Calculated properties

compound  symmetry  functional  formation energy [eV/atom]
MoW3O8  Pm-3m  PBEsol  -1.6